(105) AlLaSi surface [I4₁md]
functional: r²SCAN
γ_surf: 1.17 J/m^2

(112̄0) Be₂MnSi surface [R3m]
functional: GGA-PBEsol
γ_surf: 1.51 J/m^2